Crystal, Symmetry, Method, Result
Ag2MnCl6, P21/c, r2SCAN+U, "electrons per atom (filled shells, Ag 4d) 9.7; band centre from the Fermi level (filled shells, Ag 4d) -2.78 eV; electrons per atom (filled shells, Mn 3d) 5.1; band centre from the Fermi level (filled shells, Mn 3d) -4.34 eV; electrons per atom (filled shells, Cl 3p) 5.5; band centre from the Fermi level (filled shells, Cl 3p) -2.84 eV"
Li2PtIn, F-43m, DFT (r2SCAN), "electrons per atom (filled shells, Pt 5d) 9.2; band centre from the Fermi level (filled shells, Pt 5d) -3.06 eV; electrons per atom (filled shells, In 5s) 1.3; band centre from the Fermi level (filled shells, In 5s) -5.98 eV; electrons per atom (filled shells, In 5p) 2.5; band centre from the Fermi level (filled shells, In 5p) -2.72 eV"
Ti2Nb3B6, Cmmm, DFT (r2SCAN), "electrons per atom (filled shells, Ti 3d) 2.8; band centre from the Fermi level (filled shells, Ti 3d) -2.11 eV; electrons per atom (filled shells, Nb 4d) 4.1; band centre from the Fermi level (filled shells, Nb 4d) -3.06 eV; electrons per atom (filled shells, B 2p) 2.5; band centre from the Fermi level (filled shells, B 2p) -4.37 eV"
cubic YNi4Cd, F-43m, DFT (r2SCAN), "electrons per atom (filled shells, Y 4d) 2.7; band centre from the Fermi level (filled shells, Y 4d) -2.60 eV; electrons per atom (filled shells, Ni 3d) 8.9; band centre from the Fermi level (filled shells, Ni 3d) -1.71 eV; electrons per atom (filled shells, Cd 4d) 9.9; band centre from the Fermi level (filled shells, Cd 4d) -9.12 eV"
U2Np3O10, P-1, r2SCAN+U, "electrons per atom (filled shells, U 6d) 1.4; band centre from the valence band top (filled shells, U 6d) -5.16 eV; electrons per atom (filled shells, U 5f) 2.7; band centre from the valence band top (filled shells, U 5f) -1.20 eV; electrons per atom (filled shells, Np 6d) 1.3; band centre from the valence band top (filled shells, Np 6d) -5.11 eV"
tetragonal Mg5PdGa4, P4/mmm, DFT (r2SCAN), "electrons per atom (filled shells, Pd 4d) 9.6; band centre from the Fermi level (filled shells, Pd 4d) -3.33 eV; electrons per atom (filled shells, Ga 4s) 1.6; band centre from the Fermi level (filled shells, Ga 4s) -6.00 eV; electrons per atom (filled shells, Ga 4p) 2.8; band centre from the Fermi level (filled shells, Ga 4p) -3.05 eV"
monoclinic Rb3Nd2SmO6, C2/m, DFT (r2SCAN), "electrons per atom (filled shells, Rb 4p) 5.9; band centre from the valence band top (filled shells, Rb 4p) -9.90 eV; electrons per atom (filled shells, Nd 5d) 1.3; band centre from the valence band top (filled shells, Nd 5d) -1.43 eV; electrons per atom (filled shells, Sm 5d) 1.3; band centre from the valence band top (filled shells, Sm 5d) -1.42 eV"
monoclinic MnNbS4, P2/m, r2SCAN+rVV10, "electrons per atom (filled shells, Mn 3d) 5.3; band centre from the Fermi level (filled shells, Mn 3d) -3.74 eV; electrons per atom (filled shells, Nb 4d) 3.8; electrons per atom (filled shells, S 3p) 4.5; band centre from the Fermi level (filled shells, S 3p) -3.44 eV"